- Fe3Co3Ni(110) (I4mm), 6.9 Å slab: DFT-r2SCAN surface energy 2.5 J/m²
- Mg5Ag4Zn (P4/mmm), (101) surface, 9.8 Å film: PET-OMat-S (machine-learned potential) surface energy 0.9 J/m²